HoRh2B2C [I4/mmm]
functional: r2SCAN
ħω_p,a: 4.9 eV
c-axis plasma frequency: 4.4 eV

LaRh2Sn2 [P4/nmm]
functional: PBEsol + spin-orbit coupling
ħω_p,a: 4.4 eV
c-axis plasma frequency: 2.3 eV